r2SCAN meta-GGA run on ordered Zr0.5Ti0.5Fe2 in F-43m (remark: doubtful) finished: energy of formation = -0.21 eV per atom